Calculated properties

| Crystal | Symmetry | Theory | Maximum principal long-wavelength index of refraction | Effective single-oscillator energy [eV] |
|---|---|---|---|---|
| ordered ZnSe0.8S0.2 | R3m | r²SCAN+rVV10 with the gap of HSE06, with independent particles | 2.43 | 6.2 |